Computed values

orthorhombic Y₂RhIrZn (Imm2) by r2SCAN -> 400–700 nm absorption cross section per volume of a sphere in water in the small-particle limit 15 μm²/μm³, 700–1350 nm absorption cross section per volume of a sphere in water in the small-particle limit 6.2 μm²/μm³
monoclinic Zr₂RhAs (P2₁/m) by r2SCAN -> 400–700 nm absorption cross section per volume of a sphere in water in the small-particle limit 13 μm²/μm³, 700–1350 nm absorption cross section per volume of a sphere in water in the small-particle limit 6.2 μm²/μm³
tetragonal NiIr₂Pt (I-4m2) by r2SCAN -> 400–700 nm absorption cross section per volume of a sphere in water in the small-particle limit 7.7 μm²/μm³, 700–1350 nm absorption cross section per volume of a sphere in water in the small-particle limit 1.9 μm²/μm³
Hf4Ir7Ga6 (Im-3m) by r2SCAN -> 400–700 nm absorption cross section per volume of a sphere in water in the small-particle limit 7.0 μm²/μm³, 700–1350 nm absorption cross section per volume of a sphere in water in the small-particle limit 3.5 μm²/μm³
trigonal Fe₇Co₂ (P-3m1) by r2SCAN -> 400–700 nm absorption cross section per volume of a sphere in water in the small-particle limit 15 μm²/μm³, 700–1350 nm absorption cross section per volume of a sphere in water in the small-particle limit 5.4 μm²/μm³
monoclinic Y₄CI₅ (C2/m) by r2SCAN+rVV10 -> 400–700 nm absorption cross section per volume of a sphere in water in the small-particle limit 11 μm²/μm³, 700–1350 nm absorption cross section per volume of a sphere in water in the small-particle limit 7.3 μm²/μm³
MgPt (Pm-3m) by r2SCAN -> 400–700 nm absorption cross section per volume of a sphere in water in the small-particle limit 20 μm²/μm³, 700–1350 nm absorption cross section per volume of a sphere in water in the small-particle limit 3.9 μm²/μm³
cubic SrAg₃O₄ (Pm-3n) by r2SCAN -> 400–700 nm absorption cross section per volume of a sphere in water in the small-particle limit 18 μm²/μm³, 700–1350 nm absorption cross section per volume of a sphere in water in the small-particle limit 25 μm²/μm³
Sr2MgAu4In3 (P-4m2) by r2SCAN -> 400–700 nm absorption cross section per volume of a sphere in water in the small-particle limit 27 μm²/μm³, 700–1350 nm absorption cross section per volume of a sphere in water in the small-particle limit 4.6 μm²/μm³
tetragonal LiSr₂Pt₄Si₃ (P-4m2) by r2SCAN -> 400–700 nm absorption cross section per volume of a sphere in water in the small-particle limit 27 μm²/μm³, 700–1350 nm absorption cross section per volume of a sphere in water in the small-particle limit 7.2 μm²/μm³
CaAu4Zn2 (I4/mmm) by r2SCAN -> 400–700 nm absorption cross section per volume of a sphere in water in the small-particle limit 20 μm²/μm³, 700–1350 nm absorption cross section per volume of a sphere in water in the small-particle limit 4.3 μm²/μm³
hexagonal TcOs (P-6m2) by r2SCAN -> 400–700 nm absorption cross section per volume of a sphere in water in the small-particle limit 5.9 μm²/μm³, 700–1350 nm absorption cross section per volume of a sphere in water in the small-particle limit 4.3 μm²/μm³
orthorhombic Zr₃NiO (Cmcm) by r2SCAN -> 400–700 nm absorption cross section per volume of a sphere in water in the small-particle limit 15 μm²/μm³, 700–1350 nm absorption cross section per volume of a sphere in water in the small-particle limit 5.0 μm²/μm³
rhombohedral PdPt₂Ag (R-3m) by r2SCAN -> 400–700 nm absorption cross section per volume of a sphere in water in the small-particle limit 16 μm²/μm³, 700–1350 nm absorption cross section per volume of a sphere in water in the small-particle limit 3.0 μm²/μm³
cubic CaIn₅S₈ (F-43m) by r2SCAN+rVV10 -> 400–700 nm absorption cross section per volume of a sphere in water in the small-particle limit 1.7 μm²/μm³, 700–1350 nm absorption cross section per volume of a sphere in water in the small-particle limit 6.3 μm²/μm³
ZrTi3Au4 (P4mm) by r2SCAN -> 400–700 nm absorption cross section per volume of a sphere in water in the small-particle limit 14 μm²/μm³, 700–1350 nm absorption cross section per volume of a sphere in water in the small-particle limit 4.1 μm²/μm³